Simulation summary

r2SCAN + SOC + Boltzmann transport with a constant mean free path run on Nb5Cu4Si4 in I4/m, r2SCAN structure (remark: the same calculation in r2SCAN missed its lab check) finished: apparent carrier concentration from the magnitude of the mean Hall coefficient at 295 K = 4.22 ×10²² cm⁻³, ratio of Hall mobility to mean free path (in nm) at 295 K = 0.513 cm²/Vs
HSE06 + Boltzmann transport with a constant mean free path run on Ru2B3 in P63/mmc, r2SCAN structure (remark: the same calculation in r2SCAN missed its lab check) finished: apparent carrier concentration from the magnitude of the mean Hall coefficient at 295 K = 2.91 ×10²² cm⁻³, ratio of Hall mobility to mean free path (in nm) at 295 K = 1.46 cm²/Vs
LAK + Boltzmann transport with a constant mean free path run on HfRhSn in P-62c, r2SCAN structure (remark: the same calculation in r2SCAN missed its lab check; so anisotropic that a polycrystal's value can lie far from the mean) finished: apparent carrier concentration from the magnitude of the mean Hall coefficient at 295 K = 0.471 ×10²² cm⁻³, ratio of Hall mobility to mean free path (in nm) at 295 K = 3.60 cm²/Vs
r2SCAN + Boltzmann transport with a constant mean free path run on MgNi3B2 in P6422, r2SCAN structure (remark: this method missed its lab check; so anisotropic that a polycrystal's value can lie far from the mean) finished: apparent carrier concentration from the magnitude of the mean Hall coefficient at 295 K = 0.506 ×10²² cm⁻³, ratio of Hall mobility to mean free path (in nm) at 295 K = 2.96 cm²/Vs
r2SCAN + SOC + Boltzmann transport with a constant mean free path run on dihafnium silicide in I4/mcm, r2SCAN structure (remark: the same calculation in r2SCAN missed its lab check; so anisotropic that a polycrystal's value can lie far from the mean) finished: apparent carrier concentration from the magnitude of the mean Hall coefficient at 295 K = 1.34 ×10²² cm⁻³, ratio of Hall mobility to mean free path (in nm) at 295 K = 2.23 cm²/Vs
LAK + Boltzmann transport with a constant mean free path run on Os3Sn7 in Im-3m, r2SCAN structure (remark: the same calculation in r2SCAN missed its lab check) finished: apparent carrier concentration from the magnitude of the mean Hall coefficient at 295 K = 0.598 ×10²² cm⁻³, ratio of Hall mobility to mean free path (in nm) at 295 K = 4.31 cm²/Vs
PBEsol + Boltzmann transport with a constant mean free path run on TaFeP in Pnma, r2SCAN structure, axes b < a < c (remark: the same calculation in r2SCAN missed its lab check) finished: apparent carrier concentration from the magnitude of the mean Hall coefficient at 295 K = 1.70 ×10²² cm⁻³, ratio of Hall mobility to mean free path (in nm) at 295 K = 0.955 cm²/Vs
HSE06 + Boltzmann transport with a constant mean free path run on HfPtAl in P-62c, r2SCAN structure (remark: the same calculation in r2SCAN missed its lab check; so anisotropic that a polycrystal's value can lie far from the mean) finished: apparent carrier concentration from the magnitude of the mean Hall coefficient at 295 K = 0.650 ×10²² cm⁻³, ratio of Hall mobility to mean free path (in nm) at 295 K = 2.87 cm²/Vs
HSE06 + Boltzmann transport with a constant mean free path run on Bi2Ge3Te6 in R3m, r2SCAN structure (remark: the same calculation in r2SCAN missed its lab check; without dispersion, so weakly bound layers or chains may lie too far apart; its Fermi surface is small, so slight doping could change this greatly; it has a gap, or nearly one, in some functional, so may be no metal; this method found a gap on its coarse mesh, which may be false) finished: apparent carrier concentration from the magnitude of the mean Hall coefficient at 295 K = 0.0110 ×10²² cm⁻³, ratio of Hall mobility to mean free path (in nm) at 295 K = 14.3 cm²/Vs
HSE06 + Boltzmann transport with a constant mean free path run on ZrGa2 in Cmmm, r2SCAN structure, axes a < c < b (remark: the same calculation in r2SCAN missed its lab check) finished: apparent carrier concentration from the magnitude of the mean Hall coefficient at 295 K = 1.51 ×10²² cm⁻³, ratio of Hall mobility to mean free path (in nm) at 295 K = 2.25 cm²/Vs
r2SCAN + Boltzmann transport with a constant mean free path run on Lu4PdGa12 in Im-3m, r2SCAN structure (remark: this method missed its lab check; the bands' parts of the mean Hall coefficient nearly cancel, so unequal scattering could change even its sign) finished: apparent carrier concentration from the magnitude of the mean Hall coefficient at 295 K = 1.73 ×10²² cm⁻³, ratio of Hall mobility to mean free path (in nm) at 295 K = 1.26 cm²/Vs
r2SCAN + SOC + Boltzmann transport with a constant mean free path run on KAu4Sn6 in Fddd, r2SCAN structure, axes a < b < c (remark: the same calculation in r2SCAN missed its lab check; so anisotropic that a polycrystal's value can lie far from the mean) finished: apparent carrier concentration from the magnitude of the mean Hall coefficient at 295 K = 0.708 ×10²² cm⁻³, ratio of Hall mobility to mean free path (in nm) at 295 K = 3.06 cm²/Vs
PBEsol + Boltzmann transport with a constant mean free path run on Ca3Au in Pnma, r2SCAN structure, axes c < a < b (remark: the same calculation in r2SCAN missed its lab check) finished: apparent carrier concentration from the magnitude of the mean Hall coefficient at 295 K = 4.21 ×10²² cm⁻³, ratio of Hall mobility to mean free path (in nm) at 295 K = 0.626 cm²/Vs
LAK + Boltzmann transport with a constant mean free path run on LaRu3Si2 in P6/mmm, r2SCAN structure (remark: the same calculation in r2SCAN missed its lab check; the mean Hall coefficient's sign depends on the scattering that is assumed; so anisotropic that a polycrystal's value can lie far from the mean) finished: apparent carrier concentration from the magnitude of the mean Hall coefficient at 295 K = 1.29 ×10²² cm⁻³, ratio of Hall mobility to mean free path (in nm) at 295 K = 1.32 cm²/Vs
LAK + Boltzmann transport with a constant mean free path run on YAg2 in I4/mmm, r2SCAN structure (remark: the same calculation in r2SCAN missed its lab check) finished: apparent carrier concentration from the magnitude of the mean Hall coefficient at 295 K = 11.6 ×10²² cm⁻³, ratio of Hall mobility to mean free path (in nm) at 295 K = 0.321 cm²/Vs
PBEsol + Boltzmann transport with a constant mean free path run on Hf2Co in Fd-3m, r2SCAN structure (remark: the same calculation in r2SCAN missed its lab check) finished: apparent carrier concentration from the magnitude of the mean Hall coefficient at 295 K = 2.65 ×10²² cm⁻³, ratio of Hall mobility to mean free path (in nm) at 295 K = 0.923 cm²/Vs
LAK + Boltzmann transport with a constant mean free path run on ZrAu4 in Pnma, r2SCAN structure, axes b < a < c (remark: the same calculation in r2SCAN missed its lab check) finished: apparent carrier concentration from the magnitude of the mean Hall coefficient at 295 K = 3.73 ×10²² cm⁻³, ratio of Hall mobility to mean free path (in nm) at 295 K = 0.794 cm²/Vs
PBEsol + Boltzmann transport with a constant mean free path run on Sr2Bi3 in Pnna, r2SCAN structure, axes c < b < a (remark: the same calculation in r2SCAN missed its lab check; without dispersion, so weakly bound layers or chains may lie too far apart; so anisotropic that a polycrystal's value can lie far from the mean) finished: apparent carrier concentration from the magnitude of the mean Hall coefficient at 295 K = 0.822 ×10²² cm⁻³, ratio of Hall mobility to mean free path (in nm) at 295 K = 1.81 cm²/Vs
HSE06 + Boltzmann transport with a constant mean free path run on Nb3B3C in Cmcm, r2SCAN structure, axes c < a < b (remark: the same calculation in r2SCAN missed its lab check; so anisotropic that a polycrystal's value can lie far from the mean) finished: apparent carrier concentration from the magnitude of the mean Hall coefficient at 295 K = 1.37 ×10²² cm⁻³, ratio of Hall mobility to mean free path (in nm) at 295 K = 2.72 cm²/Vs
r2SCAN + SOC + Boltzmann transport with a constant mean free path run on Pd2Be in I4/mmm, r2SCAN structure (remark: the same calculation in r2SCAN missed its lab check) finished: apparent carrier concentration from the magnitude of the mean Hall coefficient at 295 K = 21.1 ×10²² cm⁻³, ratio of Hall mobility to mean free path (in nm) at 295 K = 0.323 cm²/Vs
r2SCAN + SOC + Boltzmann transport with a constant mean free path run on ScRu6P4 in P-6m2, r2SCAN structure (remark: the same calculation in r2SCAN missed its lab check; so anisotropic that a polycrystal's value can lie far from the mean) finished: apparent carrier concentration from the magnitude of the mean Hall coefficient at 295 K = 17.4 ×10²² cm⁻³, ratio of Hall mobility to mean free path (in nm) at 295 K = 0.175 cm²/Vs
LAK + Boltzmann transport with a constant mean free path run on Y5Pt3 in P63/mcm, r2SCAN structure (remark: the same calculation in r2SCAN missed its lab check; the mean Hall coefficient's sign depends on the scattering that is assumed; so anisotropic that a polycrystal's value can lie far from the mean) finished: apparent carrier concentration from the magnitude of the mean Hall coefficient at 295 K = 10.8 ×10²² cm⁻³, ratio of Hall mobility to mean free path (in nm) at 295 K = 0.285 cm²/Vs
r2SCAN + SOC + Boltzmann transport with a constant mean free path run on Ta2AlC MAX phase, r2SCAN structure (remark: the same calculation in r2SCAN missed its lab check; so anisotropic that a polycrystal's value can lie far from the mean) finished: apparent carrier concentration from the magnitude of the mean Hall coefficient at 295 K = 1.98 ×10²² cm⁻³, ratio of Hall mobility to mean free path (in nm) at 295 K = 2.20 cm²/Vs
r2SCAN + Boltzmann transport with a constant mean free path run on LaCo2B2 in I4/mmm, r2SCAN structure (remark: this method missed its lab check) finished: apparent carrier concentration from the magnitude of the mean Hall coefficient at 295 K = 2.84 ×10²² cm⁻³, ratio of Hall mobility to mean free path (in nm) at 295 K = 1.49 cm²/Vs
LAK + Boltzmann transport with a constant mean free path run on Ir3Sn7 in Im-3m, r2SCAN structure (remark: the same calculation in r2SCAN missed its lab check; its Fermi surface is small, so slight doping could change this greatly) finished: apparent carrier concentration from the magnitude of the mean Hall coefficient at 295 K = 0.00992 ×10²² cm⁻³, ratio of Hall mobility to mean free path (in nm) at 295 K = 12.4 cm²/Vs
PBEsol + Boltzmann transport with a constant mean free path run on Na2PdH2 in I4/mmm, r2SCAN structure (remark: the same calculation in r2SCAN missed its lab check; so anisotropic that a polycrystal's value can lie far from the mean) finished: apparent carrier concentration from the magnitude of the mean Hall coefficient at 295 K = 0.244 ×10²² cm⁻³, ratio of Hall mobility to mean free path (in nm) at 295 K = 4.80 cm²/Vs
HSE06 + Boltzmann transport with a constant mean free path run on Ni2In3 in P-3m1, r2SCAN structure (remark: the same calculation in r2SCAN missed its lab check) finished: apparent carrier concentration from the magnitude of the mean Hall coefficient at 295 K = 3.35 ×10²² cm⁻³, ratio of Hall mobility to mean free path (in nm) at 295 K = 1.37 cm²/Vs
r2SCAN + Boltzmann transport with a constant mean free path run on YRu2P2 in I4/mmm, r2SCAN structure (remark: this method missed its lab check) finished: apparent carrier concentration from the magnitude of the mean Hall coefficient at 295 K = 1.47 ×10²² cm⁻³, ratio of Hall mobility to mean free path (in nm) at 295 K = 2.66 cm²/Vs
HSE06 + Boltzmann transport with a constant mean free path run on LuIr3B2 in P6/mmm, r2SCAN structure (remark: the same calculation in r2SCAN missed its lab check; the mean Hall coefficient's sign depends on the scattering that is assumed; so anisotropic that a polycrystal's value can lie far from the mean) finished: apparent carrier concentration from the magnitude of the mean Hall coefficient at 295 K = 7.50 ×10²² cm⁻³, ratio of Hall mobility to mean free path (in nm) at 295 K = 0.440 cm²/Vs
r2SCAN + SOC + Boltzmann transport with a constant mean free path run on Sc3OsC4 in C2/m, r2SCAN structure, axes b < c < a (remark: the same calculation in r2SCAN missed its lab check; may not be converged; so anisotropic that a polycrystal's value can lie far from the mean) finished: apparent carrier concentration from the magnitude of the mean Hall coefficient at 295 K = 0.671 ×10²² cm⁻³, ratio of Hall mobility to mean free path (in nm) at 295 K = 2.90 cm²/Vs
HSE06 + Boltzmann transport with a constant mean free path run on anti-rutile dititanium nitride, r2SCAN structure (remark: the same calculation in r2SCAN missed its lab check; so anisotropic that a polycrystal's value can lie far from the mean) finished: apparent carrier concentration from the magnitude of the mean Hall coefficient at 295 K = 2.35 ×10²² cm⁻³, ratio of Hall mobility to mean free path (in nm) at 295 K = 2.05 cm²/Vs
HSE06 + Boltzmann transport with a constant mean free path run on platinum(II,IV) oxide in Pm-3n, r2SCAN structure (remark: the same calculation in r2SCAN missed its lab check) finished: apparent carrier concentration from the magnitude of the mean Hall coefficient at 295 K = 6.39 ×10²² cm⁻³, ratio of Hall mobility to mean free path (in nm) at 295 K = 0.545 cm²/Vs